First-principles data

Mo<sub>4</sub>S<sub>6</sub>SeTe (space group Pm) by LDA -> calculated energy gap 0.43 eV